crystal	symmetry	functional	result
rhombohedral Th4UO10	R-3m, rhombohedral	r2SCAN+U	absolute local spin moment on U including SOC 1.63 μ_B; net spin magnetic moment including spin–orbit interaction 1.89 μB per formula unit
PbMgNiO4	Imma	r2SCAN+U	absolute local spin moment on Ni including SOC 1.70 μ_B
CdScPuO6	P-31c	DFT (r2SCAN)	absolute local spin moment on Pu including SOC 1.06 μ_B; net spin magnetic moment including spin–orbit interaction 0.95 μB per formula unit
tetragonal FrMoF4	P4/mbm, tetragonal	r2SCAN+U	absolute local spin moment on Mo including SOC 1.70 μ_B